Simulation summary

Q: What does ωB97X-D3(BJ) give for the gas-phase oxidative addition Pt(CH3)2(CO) + H2O → PtH(CH3)2(OH)(CO) (remark: a species has a lower, rearranged form)?
A: The oxygen–hydrogen distance across the broken bond in the product is 3.37 angstrom, the Mayer bond order of the broken O-H bond in the product is 0.06, the Pt–O internuclear separation for the product's new bond is 1.98 angstrom, the Mayer bond order of the new Pt-O bond in the product is 0.77, the Pt–H internuclear separation for the product's new bond is 1.53 angstrom and the Mayer bond order of the new Pt-H bond in the product is 0.84.